[r²SCAN+rVV10] F2 on mixed F/NH-terminated β-Si3N4(0001), 6.0 F and 6.0 NH per nm², adsorbed as the whole molecule, 0.67 per square nanometre (remark: at best metastable, as a reacted form is lower in r2SCAN+rVV10): deformation energy of the surface = 0.00 eV, deformation energy of the adsorbate = 0.00 eV, interaction energy of the deformed adsorbate and surface = -0.21 eV, nonlocal dispersion term of the adsorption energy = -0.10 eV, zero-point energy change on adsorption = 0.02 eV, highest harmonic wavenumber of the adsorbate = 994 cm-1
[ωB97M-V/C-PCM//B3LYP-D4] the aqueous cleavage of the As-O bond of As(OH)2-OAs(OH)2 (a cluster model of the native oxide of a III-V compound of As) by HF2⁻, 3 further explicit waters, etchant at 1 mol/L, direct path with no adduct (remark: this method missed its lab check): Gibbs energy barrier at 25 °C (largest rise from the reactants or any minimum reached first) = 49.8 kJ/mol, log10 of the Eyring rate per bond in s⁻¹ (25 °C, 1 mol/L of etchant) = 4.1